{"compound": "As2 Ba1 O8 Sr2", "space_group": "R-3m, no. 166", "method": "r2SCAN meta-GGA", "magnitude of C_Q(Sr) [MHz]": 37.5, "highest nuclear quadrupole resonance frequency of strontium [MHz]": 6.26, "electric field gradient V_zz at As [×10²¹ V/m²]": -1.18, "quadrupole asymmetry parameter for arsenic": 0.00, "magnitude of C_Q(As) [MHz]": 8.88, "highest nuclear quadrupole resonance frequency of arsenic [MHz]": 4.44}
{"compound": "sodium tetracyanoborate", "space_group": "Fd-3m, no. 227", "method": "r2SCAN meta-GGA", "magnitude of C_Q(N) [MHz]": 4.25, "highest nuclear quadrupole resonance frequency of nitrogen [MHz]": 3.19}
{"compound": "Cl2 Cu1 F4 Rb2", "space_group": "I4/mmm, no. 139", "method": "r2SCAN meta-GGA", "magnitude of C_Q(Cu) [MHz]": 6.72, "highest nuclear quadrupole resonance frequency of copper [MHz]": 3.36, "electric field gradient V_zz at Cl [×10²¹ V/m²]": 52.6, "quadrupole asymmetry parameter for chlorine": 0.00, "magnitude of C_Q(Cl) [MHz]": 104, "highest nuclear quadrupole resonance frequency of chlorine [MHz]": 52.0}
{"compound": "ZrCoAl", "space_group": "P-62m", "method": "r2SCAN meta-GGA", "magnitude of C_Q(Al) [MHz]": 3.33, "highest nuclear quadrupole resonance frequency of aluminum [MHz]": 0.977}
{"compound": "Co6 Mo1 Nb1", "space_group": "Pmm2, no. 25", "method": "r2SCAN meta-GGA", "magnitude of C_Q(Mo) [MHz]": 0.638, "highest nuclear quadrupole resonance frequency of molybdenum [MHz]": 0.176}
{"compound": "BaMgIn11", "space_group": "C2/m", "method": "r2SCAN meta-GGA", "magnitude of C_Q(Mg) [MHz]": 2.93, "highest nuclear quadrupole resonance frequency of magnesium [MHz]": 0.858}
{"compound": "As3 Cr1", "space_group": "Im-3, no. 204", "method": "r2SCAN meta-GGA", "magnitude of C_Q(As) [MHz]": 164, "highest nuclear quadrupole resonance frequency of arsenic [MHz]": 87.8}
{"compound": "ordered Zn2Ga0.5Al0.5", "space_group": "Pmmm, no. 47", "method": "r2SCAN meta-GGA", "magnitude of C_Q(Al) [MHz]": 1.90, "highest nuclear quadrupole resonance frequency of aluminum [MHz]": 0.563}
{"compound": "CaPd2Sb", "space_group": "Pnma", "method": "r2SCAN meta-GGA", "magnitude of C_Q(Pd) [MHz]": 91.8, "highest nuclear quadrupole resonance frequency of palladium [MHz]": 24.4, "electric field gradient V_zz at Sb [×10²¹ V/m²]": 14.5, "quadrupole asymmetry parameter for antimony": 0.29, "magnitude of C_Q(Sb) [MHz]": 190, "highest nuclear quadrupole resonance frequency of antimony [MHz]": 56.0}
{"compound": "Ca4 In1 Mg1", "space_group": "C2/m, no. 12", "method": "r2SCAN meta-GGA", "magnitude of C_Q(In) [MHz]": 93.5, "highest nuclear quadrupole resonance frequency of indium [MHz]": 15.1}
{"compound": "BaZnIn4", "space_group": "Cmcm", "method": "r2SCAN meta-GGA", "magnitude of C_Q(Zn) [MHz]": 0.546, "highest nuclear quadrupole resonance frequency of zinc [MHz]": 0.162}
{"compound": "Ca2 Cl8 Mn1 Sr1", "space_group": "P2/m, no. 10", "method": "r²SCAN+U+rVV10", "magnitude of C_Q(Ca) [MHz]": 0.634, "highest nuclear quadrupole resonance frequency of calcium [MHz]": 0.124, "electric field gradient V_zz at Mn [×10²¹ V/m²]": 1.44, "quadrupole asymmetry parameter for manganese": 0.07, "magnitude of C_Q(Mn) [MHz]": 11.5, "highest nuclear quadrupole resonance frequency of manganese [MHz]": 3.43}